First-principles data

Crystal & System & Method & Remark & Result \\
\hline
amorphous In-Ga-Zn-O (In:Ga:Zn = 1:3:6) & Ga atom (bonded to 4 O at 1.79 to 1.93 Å), defect-free, quenched sample 2 & LAK on r2SCAN geometries & such values missed their lab check; a learned potential made the glass; the sign means little, as η is near 1 & quadrupole interaction constant C_Q of the ⁷¹Ga nucleus 25.7 MHz \\
amorphous In-Ga oxide (In:Ga = 1:1) & Ga atom (bonded to 4 O; 3.50 Å from the defect) at an O vacancy (charge +2; the missing O was bonded to 1 In and 2 Ga; nearest metals Ga at 1.9 Å, In at 2.5 Å, Ga at 2.7 Å, In at 3.4 Å and Ga at 3.5 Å) & DFT (r2SCAN) & such values missed their lab check; a learned potential made the glass; includes a lasting rearrangement of the glass; the sign means little, as η is near 1 & quadrupole interaction constant C_Q of the ⁷¹Ga nucleus -12.0 MHz; quadrupolar asymmetry parameter η$_{Q}$ 0.99 \\
amorphous In-Ga oxide (In:Ga = 1:5) & Ga atom (neighbours O at 1.79, 1.88 and 2.00 Å; H at 1.53 Å; nearest metal Ga at 3.01 Å; 1.53 Å from the defect) at an O vacancy holding one H (charge +1; as H on metal; the missing O was bonded to 3 Ga; nearest metals Ga at 2.0 Å, Ga at 2.2 Å, Ga at 2.7 Å, Ga at 3.0 Å and Ga at 3.3 Å) & HSE06 on r2SCAN geometries & such values missed their lab check; a learned potential made the glass; includes a lasting rearrangement of the glass & quadrupole interaction constant C_Q of the ⁷¹Ga nucleus -37.3 MHz; quadrupolar asymmetry parameter η$_{Q}$ 0.77 \\
amorphous InGaZnO4 (cooled at 270 K/ps) & Ga atom (bonded to 4 O; 3.66 Å from the defect) at an O vacancy (charge 0; the missing O was bonded to 1 In, 1 Ga and 2 Zn; nearest metals In at 1.6 Å, Zn at 1.8 Å, Ga at 2.3 Å, Zn at 2.8 Å and Ga at 3.4 Å) & LAK on r2SCAN geometries & such values missed their lab check; a learned potential made the glass & quadrupole interaction constant C_Q of the ⁷¹Ga nucleus 7.6 MHz \\
amorphous In-Ga-Zn-O (In:Ga:Zn = 1:2:1) & Ga atom (bonded to 4 O at 1.87 to 1.92 Å), defect-free, quenched sample 4 & HSE06 on r2SCAN geometries & such values missed their lab check; a learned potential made the glass & quadrupole interaction constant C_Q of the ⁷¹Ga nucleus -12.5 MHz \\
amorphous Ga$_{2}$O$_{3}$ (a-Ga$_{2}$O$_{3}$) & Ga atom (bonded to 4 O; 3.21 Å from the defect) at an O vacancy holding one H (charge +1; as H on metal; the missing O was bonded to 3 Ga; nearest metals Ga at 1.8 Å, Ga at 2.0 Å, Ga at 2.3 Å, Ga at 3.1 Å and Ga at 3.2 Å) & HSE06 on r2SCAN geometries & such values missed their lab check; a learned potential made the glass & quadrupole interaction constant C_Q of the ⁷¹Ga nucleus 18.6 MHz \\
amorphous In-Ga-Zn-O (In:Ga:Zn = 2:1:1) & Ga atom (bonded to 4 O at 1.79 to 1.88 Å), defect-free, quenched sample 5 & LAK on r2SCAN geometries & such values missed their lab check; a learned potential made the glass & quadrupole interaction constant C_Q of the ⁷¹Ga nucleus -14.6 MHz \\
amorphous In-Ga-Zn-O (In:Ga:Zn = 1:3:2) & Ga atom (with a share of the trapped electrons; neighbours O at 1.89, 1.90 and 1.96 Å; nearest metal Ga at 2.49 Å; 2.37 Å from the defect) at interstitial H (charge -1; as a hydroxyl; nearest metals Zn at 2.3 Å, Ga at 2.4 Å, Ga at 2.4 Å, In at 2.8 Å and In at 3.2 Å) & HSE06 on r2SCAN geometries & such values missed their lab check; a learned potential made the glass; metals trap two of the electrons, and in HSE06 such forms are almost never as stable as charge +1; includes a lasting rearrangement of the glass & quadrupole interaction constant C_Q of the ⁷¹Ga nucleus -19.0 MHz; quadrupolar asymmetry parameter η$_{Q}$ 0.43 \\